DFT results

## LiHoGe [P-62m]
r2SCAN + spin-orbit coupling results
remark: The undoped crystal's own electrons and holes change the coefficient by 10 μV/K or more up to 10²⁰ per cm³ at 300 K, up to 10²⁰ at 600 K and up to 10²¹ at 900 K, and the second set's often at heavier doping and lower temperature too. Those values, of which some even have their sign reversed, hang on the overlap, and on giving electrons and holes the same relaxation time. r2SCAN can close a real gap. In the DFT code and without spin-orbit coupling, HSE06 gives these bands no gap
undoped conductivity over relaxation time (300 K): 13 ×10¹⁸ per Ω m s
undoped conductivity over relaxation time (600 K): 18 ×10¹⁸ per Ω m s
undoped conductivity over relaxation time (900 K): 24 ×10¹⁸ per Ω m s

## MgSb2F12 (magnesium hexafluoroantimonate) [P-1]
r2SCAN+rVV10 and r2SCAN results
electron Frohlich coupling: 3.61
electron polaron binding: 197 meV
electron polaron mass: 1.7 m_e
mean longitudinal polar phonon: 52 meV

## Ba2Zr7O16 [R-3], at 300 kelvin
r2SCAN results
lattice thermal conductivity (a): 4.5 W/(m K)
lattice thermal conductivity (b): 4.5 W/(m K)
lattice thermal conductivity (c): 5.9 W/(m K)

## ordered Ba0.5Ca0.5As [P-62m]
HSE06 + spin-orbit coupling results
undoped carriers of each sign (300 K): 1.8e+15 per cm³
undoped carriers of each sign (600 K): 5.8e+17 per cm³
undoped carriers of each sign (900 K): 5.6e+18 per cm³